orthorhombic Ti3ZnN [Cmcm], He interstitial / r2SCAN / Eb of one added He atom -2.68 eV / relaxation volume of one He interstitial 4.8 Å3 / change in total magnetic moment of the cell on adding one He atom 0.00 Bohr magnetons
triclinic Ba8Sr7Bi8In8ZrO48 [P1], (-111)-oriented surface / r2SCAN / surface energy per unit area 1.05 J/m2
CoNiB [Fmmm] / r2SCAN+rVV10 / magnetization M 0.00 μB/atom
triclinic Ba8Nb7WO28 [P1] / r2SCAN / shear elastic modulus 14 GPa / Young's modulus E 39 GPa
triclinic NiMnV4O12 [P-1] / r2SCAN+U / shear elastic modulus 44 GPa / Young's modulus E 109 GPa
orthorhombic CePtGe2 [Immm] / r2SCAN / calculated energy gap 0.00 eV
monoclinic CdZn2S3 [Cc] / HSE06 / calculated energy gap 2.78 eV
cubic ZrMnPt6 [Fm-3m] / r2SCAN / magnetization M 0.00 μB/atom
monoclinic Th(SeO3)(SeO4) [P2_1/c] / G0W0 with the Bethe-Salpeter equation (from r2SCAN) / calculated G0W0+BSE optical gap 6.09 eV / lowest zero-momentum exciton energy EX (G0W0/BSE) 6.11 eV / calculated electron–hole binding energy counted in the optical gap E_opt 1.28 eV
C16 Zr2Ni, (332)-oriented surface, treated as non-magnetic / r2SCAN / WF 3.82 eV
HfNiSi [Pnma] / r2SCAN / magnetization M 0.00 μB/atom
La3NdGa4O12 [Pm] / HSE06 (remark: without spin-orbit coupling) / minimum direct CB1–CB2 splitting near the CBM (HSE06, up to 5 eV) 0.78 eV
monoclinic Ga2Te3 [Cc], Zn on the Ga site / the study of a defect (r2SCAN+rVV10, against HSE06's band edges) / defect formation energy E_f (EF at midgap, most favorable chemical potentials) 0.11 eV / defect formation energy at mid-gap on the lowest-energy site under the most favorable growth conditions 0.11 eV
monoclinic Sr8Hf7WN16 [C2/m], (12-1)-oriented surface / r2SCAN / WF 1.55 eV
cubic CdZn3S4 [P-43m], neutral S-site vacancy / r2SCAN / change in total cell magnetization due to one vacancy 0.00 Bohr magnetons
monoclinic SrAl2O4, Mg interstitial / r2SCAN, against HSE06's band edges / defect donor level below the conduction band edge 0.59 eV / depth of the deepest CTL from the closest band edge 0.59 eV
CaSb2Se2F4 [I4/mmm], (114) surface / r2SCAN (remark: perhaps lowered by a distortion) / surface energy per unit area 0.20 J/m2
trigonal Ba2(CN2)F2 [P-3m1] / HSE06 / E_form -2.21 eV per atom
monoclinic Zn8MoP8Se7S16 [Cm] / G0W0@r2SCAN (with r2SCAN's spin-orbit coupling added) / calculated minimum direct band gap (G0W0+SOC) 1.33 eV / calculated offset of the smallest direct gap above the band gap in G0W0 with SOC 0.18 eV
LaAlGe [I41md] / r2SCAN+rVV10 / ρ_calc 5.66 g/cm3 / energy relative to competing phases -69 meV/atom / energy of cohesion 4.83 eV per atom / N(EF) 0.11 per eV per atom
monoclinic La2Ni2I [C2/m], treated as non-magnetic / r2SCAN+rVV10 / E_form -0.77 eV per atom
MgPtBi [F-43m] / r2SCAN (remark: with spin-orbit coupling) / energy relative to competing phases 53 meV/atom
monoclinic Sc5SiTe5 [C2/m], (010)-oriented surface / r2SCAN / adsorption energy of intact NH3 (r²SCAN) -1.15 eV
tetragonal PbTeO3 / HSE06 / calculated energy gap 3.82 eV